Calculated properties

We ran PBEsol on rhombohedral RbGaH (space group R-3m, No. 166) and found that its bulk modulus is 17 GPa.

When cubic MgHfAg2 (space group Fm-3m, No. 225) is calculated with PET-OMAD-S (machine-learned potential), the bulk modulus is 100 GPa.

When Y3GaSe2 (space group Immm) is calculated with HSE03, the bulk modulus is 72 GPa.

We ran PBEsol on tetragonal Pb2Ag2SeTeF2 (space group P4mm, No. 99) and found that its bulk modulus is 62 GPa.

We ran PBEsol on triclinic AgCuIn2Se3S (space group P1, No. 1) and found that its bulk modulus is 61 GPa.

When tetragonal Hf3ZrTi2N6 (space group P4/mmm, No. 123) is calculated with PET-OMat-S (machine-learned potential), the bulk modulus is 253 GPa.

When tetragonal YPdAgGe2 (space group I-4m2, No. 119) is calculated with HSE06, the bulk modulus is 109 GPa.

When YLa2Ga3 (space group P4/mmm) is calculated with HSE06, the bulk modulus is 60 GPa.

When trigonal Cd3Zn3S4Se2 (space group P3m1, No. 156) is calculated with PET-MAD-S 1.6 (machine-learned potential), the bulk modulus is 62 GPa.

When tetragonal Y2LaInO (space group P4/mmm, No. 123) is calculated with PBEsol, the bulk modulus is 82 GPa.

We ran GAM on orthorhombic InAlPSb (space group P2221, No. 17) and found that its bulk modulus is 50 GPa.

We ran HSE06 on tetragonal CaFeRuGe2 (space group I-4m2, No. 119) and found that its bulk modulus is 107 GPa.

When tetragonal TiSnO4 (space group I-4m2, No. 119) is calculated with PBEsol, the bulk modulus is 178 GPa.

We ran rVV10 on triclinic NiSe6IBr (space group P1, No. 1) and found that its bulk modulus is 22 GPa.

When Mo2Ge3 (space group I4/mmm) is calculated with PET-OMat-S (machine-learned potential), the bulk modulus is 161 GPa.

We ran HSE06 on cubic BaLaGa2O6 (space group Fm-3m, No. 225) and found that its bulk modulus is 167 GPa.

When tetragonal SrAgGe3 (space group I4mm, No. 107) is calculated with HISS, the bulk modulus is 64 GPa.

We ran PET-MAD-S 1.6+D3(BJ) (machine-learned potential) on tetragonal AgZn2AlS4 (space group I-42m, No. 121) and found that its bulk modulus is 73 GPa.

We ran PET-OMat-S (machine-learned potential) on orthorhombic Mo2InSn3 (space group Fmm2, No. 42) and found that its bulk modulus is 105 GPa.

When orthorhombic Co3In2B2 (space group Cmmm, No. 65) is calculated with PBEsol, the bulk modulus is 174 GPa.

When tetragonal NaHg2GaS4 (space group I-42m, No. 121) is calculated with PET-OMat-S (machine-learned potential), the bulk modulus is 44 GPa.

When hexagonal NaCuS (space group P63/mmc, No. 194) is calculated with PET-OMat-S (machine-learned potential), the bulk modulus is 47 GPa.

When cubic TaNb3Co4Ge4 (space group P-43m, No. 215) is calculated with LDA, the bulk modulus is 212 GPa.

We ran SevenNet-0 (machine-learned potential) on tetragonal TaWRu3Co3 (space group P4mm, No. 99) and found that its bulk modulus is 261 GPa.

When rhombohedral HfZrRh2P2 (space group R3m, No. 160) is calculated with PET-MAD-S 1.6+D3(BJ) (machine-learned potential), the bulk modulus is 145 GPa.

When cubic Ca2AuGa (space group Fm-3m, No. 225) is calculated with PET-OMat-S (machine-learned potential), the bulk modulus is 42 GPa.

When tetragonal AuAgCu2 (space group P4/mmm, No. 123) is calculated with PET-OMAD-S (machine-learned potential), the bulk modulus is 143 GPa.

We ran PBEsol on rhombohedral SrPbF4 (space group R-3m, No. 166) and found that its bulk modulus is 75 GPa.

We ran PBEsol on hexagonal Hf2Zr2Al3 (space group P6/mmm, No. 191) and found that its bulk modulus is 116 GPa.

When trigonal Cs3RbNa2P2 (space group P3m1, No. 156) is calculated with SevenNet-l3i5 (machine-learned potential), the bulk modulus is 15 GPa.

We ran PBEsol on Nb2WAlC2 (space group P63mc) and found that its bulk modulus is 234 GPa.

We ran rev-vdW-DF2 on trigonal TeAsBr (space group P3m1, No. 156) and found that its bulk modulus is 29 GPa.